Simulation summary

CaSnO3 in Pnma | r2SCAN+rVV10 | formation energy: -2.58 eV per atom
Ca2AsCl in I41/amd | r2SCAN+rVV10 | theoretical density: 3.07 g/cc | cohesive energy: 4.18 eV per atom
gallium in the (001) face of silicon at +3 percent strain with the hydrogen chemical potential set to Δμ = −0.365 eV | VASP (PBE) | surface energy σ: 0.621 J m-2 | surface-clearing potential: -0.960 eV | mean surface stress τ: 0.278 N/m | phase-boundary distance: 0.20 eV | seg. energy: -0.420 eV
Cu₃Ga₄Al in R3̄m | DFT (r2SCAN) | bulk modulus: 99 GPa
4H-SiC in P63mc, Sc on Si's site | the study of a defect (r2SCAN, against HSE06's band edges, with one trapped carrier's self-interaction removed) | mid-gap defect formation energy in the most favourable chemical-potential limit: 2.63 eV | peak emission energy Eem of the defect: 2.16 eV | classical capture barrier: 3.56 eV
slab of gold on iridium (111) subjected to +1 percent strain | Our DFT code (PBE) | d-band centroid: -3.70 eV | lowest second-layer exchange energy: 1.49 eV | overpotential for oxygen electroreduction: 0.747 V | U_diss: 1.60 V
AlN–3% GaN solid solution with 10^15.8 cm⁻³ Mg doping, grown at 1100 °C (anion share 1) | VASP (PBEsol with hybrid band edges) | acceptor binding energy: 1.20 eV
Ir4Cd2B3 in Pmm2 | r2SCAN+rVV10 | average volume per atom: 13.0 A^3/atom
SiO2: α-quartz with 2 O and 2 H added, structure e7dce9 | Our DFT code (PBEsol) | total energy change from the initial state: 0.05 eV
CdBeSiTe4 in I-4 | HSE06+D3 | total magnetic moment per atom: 0.00 μ_B/atom
tetragonal KN₃ in I4/mcm | r2SCAN+rVV10 | formation energy: -0.25 eV per atom; vs experiment: formation enthalpy -0.33 kcal/mol
NaZn₃AlS₅ in Pmn2₁ | r2SCAN+rVV10 | theoretical density: 3.35 g/cc | decomposition energy (negative if stable): 23 meV/atom | cohesive energy: 3.65 eV per atom
TmPt2Sn in P63/mmc, (10-12) surface | RPBE | adsorption energy of CH₃ calculated with the RPBE functional: 0.76 eV | adsorption energy of atomic carbon at the GGA-RPBE level: 3.10 eV | ΔE(*C) − ΔE(*CH₃) (GGA-RPBE): 2.34 eV
GaN: GaN with 3 F added and 1 Ga removed, in charge state +1, structure 3cb52f | Our DFT code (PBEsol) | total energy change from the initial state: 0.37 eV
Th2PtSi3 in Imm2 | r2SCAN+rVV10 | formation energy: -1.05 eV per atom
HfO2: monoclinic HfO2 with 1 Si and 2 H added, and 1 Hf and 1 O removed, in charge state −2, structure 1fc4bf | Our DFT code (PBEsol) | total energy change from the initial state: -1.25 eV